Simulation summary

Calculations on Si diffusion along the Σ13 (510)[001] symmetric tilt grain boundary in fcc Al with RPBE (remark: the same calculation in r2SCAN missed its lab check; may depend on the cell's width) yield a migration barrier of the Si interstitial or interstitialcy (along [001]) of 0.19 eV.
With r2SCAN, we obtain for Si diffusion along the Σ19 (116)[1-10] symmetric tilt grain boundary in bcc W (remark: this method missed its lab check; may depend on the cell's width) a migration barrier of the Si interstitial or interstitialcy (along [33-1]) of 4.75 eV.